* GaCl3 (gallium trichloride) [P21/c], (100) surface plane: band alignment (HSE06, as a correction to r2SCAN+rVV10) (remark: about 0.5 eV less on a face of like energy) lower of the HSE06 electron and hole injection barriers from GaAs 0.67 eV, E_CBM − E_CBM(GaAs) for the most stable facet in HSE06 0.67 eV